DFT results

compound  case  method  activation barrier from the adsorbed reactant [eV]  reverse activation barrier from the separately adsorbed products [eV]  energy of the transition state less that on the clean surface, both relative to the gas [eV]
surface reaction N₂H₄(ads) → 2 NH₂(ads) on Rh(111) with CH₂CHCH₂ preadsorbed at a coverage of 2.0 nm⁻²  supercell area of 1.01 nm²  RPBE//rev-vdW-DF2  0.46  1.68  0.32